{"formula": "low-density non-crystalline InGaZnO4 (mass density 5.53 g/cm³)", "case": "Ga atom (bonded to 4 O; 3.49 Å from the defect) at an O vacancy holding one H (charge +1; as H on metal; the missing O was bonded to 1 Ga and 2 Zn; nearest metals Zn at 2.1 Å, Ga at 2.2 Å, Zn at 2.5 Å, Zn at 3.3 Å and Ga at 3.8 Å)", "xc": "r²SCAN", "remark": "such values missed their lab check; a learned potential made the glass; includes a lasting rearrangement of the glass", "quadrupole interaction constant C_Q of the ⁷¹Ga nucleus [MHz]": 8.5, "quadrupolar asymmetry parameter ηQ": 0.69}